Task: estimate the DFT-r2SCAN result for BaNi2PtO6 (P312, #149).
Answer: volume 14.3 A^3/atom